Simulation summary

With r²SCAN, we obtain for KBe<sub>4</sub>SbO<sub>7</sub> [P3m1] a formation energy from the elements of -2.43 eV atom⁻¹.

With optB86b-vdW, we obtain for RuBr<sub>2</sub>Cl<sub>6</sub> [P-1] a formation energy from the elements of -0.45 eV atom⁻¹.

Calculations on LaTi<sub>2</sub>Ga<sub>4</sub> [I4/mmm] with r²SCAN yield a formation energy from the elements of -0.55 eV atom⁻¹.

Calculations on LaCd3Bi3 [R-3] with r²SCAN yield a formation energy from the elements of -0.38 eV atom⁻¹.

Calculations on delafossite AgTaN<sub>2</sub> with r²SCAN yield a formation energy from the elements of -0.62 eV atom⁻¹.

Calculations on Ra<sub>2</sub>HgBi<sub>2</sub> [I4/mmm] with r2SCAN+rVV10 yield a formation energy from the elements of -0.67 eV atom⁻¹.

Calculations on Ta<sub>3</sub>Ni<sub>3</sub>BP<sub>2</sub> [P-62m] with r²SCAN yield a formation energy from the elements of -0.60 eV atom⁻¹.

Calculations on LiBa2AlSi2 [Imm2] with r²SCAN yield a formation energy from the elements of -0.41 eV atom⁻¹.

With r²SCAN, we obtain for ScTc<sub>3</sub>C [Pm-3m] a formation energy from the elements of -0.11 eV atom⁻¹.

Calculations on La4Au3Zn4Si3 [Amm2] with r²SCAN yield a formation energy from the elements of -0.72 eV atom⁻¹.

Calculations on TlTbF<sub>6</sub> [Amm2] with optB86b-vdW yield a formation energy from the elements of -3.06 eV atom⁻¹.

Calculations on YNi2 [Fd-3m] with PBE yield a formation energy from the elements of -0.43 eV atom⁻¹.

With r2SCAN+rVV10, we obtain for Cs2ScInBr6 [I4/m] a formation energy from the elements of -1.78 eV atom⁻¹.

With r²SCAN, we obtain for LiFeF<sub>3</sub> [P1] a formation energy from the elements of -2.65 eV atom⁻¹.

With r²SCAN, we obtain for CaMgSi (calcium magnesium silicide) [Pnma] a formation energy from the elements of -0.36 eV atom⁻¹.

With r²SCAN, we obtain for Na<sub>2</sub>CaSiO<sub>4</sub> (sodium calcium orthosilicate) [Pc] a formation energy from the elements of -2.70 eV atom⁻¹.

With r²SCAN, we obtain for Li<sub>2</sub>FeVO<sub>4</sub> [Pm] a formation energy from the elements of -2.16 eV atom⁻¹.

Calculations on NaLi<sub>2</sub>Cl<sub>3</sub> [Pnnm] with r²SCAN yield a formation energy from the elements of -2.04 eV atom⁻¹.

With r2SCAN+rVV10, we obtain for PtBrCl [Pmn2<sub>1</sub>] a formation energy from the elements of -0.38 eV atom⁻¹.

With r²SCAN, we obtain for GeReO<sub>4</sub> [P2/c] a formation energy from the elements of -1.64 eV atom⁻¹.

With r2SCAN+rVV10, we obtain for Ca<sub>2</sub>Bi<sub>2</sub>TeCl<sub>5</sub> [P-3m1] a formation energy from the elements of -1.87 eV atom⁻¹.

With HSE06, we obtain for TaO<sub>2</sub>I [Cmcm] a formation energy from the elements of -2.24 eV atom⁻¹.

Calculations on NaTcO(PO<sub>4</sub>) [C2/c] with r²SCAN yield a formation energy from the elements of -2.15 eV atom⁻¹.

Calculations on CdZn<sub>6</sub>Al [P-6m2] with r²SCAN yield a formation energy from the elements of 0.07 eV atom⁻¹.

Calculations on Li<sub>8</sub>GeO<sub>6</sub> [P6<sub>3</sub>cm] with r²SCAN yield a formation energy from the elements of -2.08 eV atom⁻¹.

With r2SCAN+U, we obtain for LiMnGaF<sub>7</sub> [Cc] a formation energy from the elements of -2.92 eV atom⁻¹.

Calculations on YReB4 [Cmmm] with PBE yield a formation energy from the elements of -0.59 eV atom⁻¹.

Calculations on Li3CuO2(O2) [Cmcm] with PBE yield a formation energy from the elements of -1.23 eV atom⁻¹.

With PBE, we obtain for LaHfTaO<sub>6</sub> [Cm] a formation energy from the elements of -3.29 eV atom⁻¹.

With r2SCAN+rVV10, we obtain for La<sub>12</sub>Ni<sub>3</sub>Zn<sub>4</sub> [R3] a formation energy from the elements of -0.18 eV atom⁻¹.

With PBE, we obtain for Ta<sub>3</sub>CAs [Cmcm] a formation energy from the elements of -0.50 eV atom⁻¹.

With r2SCAN+U, we obtain for CeCrOsO<sub>6</sub> [P312] a formation energy from the elements of -2.38 eV atom⁻¹.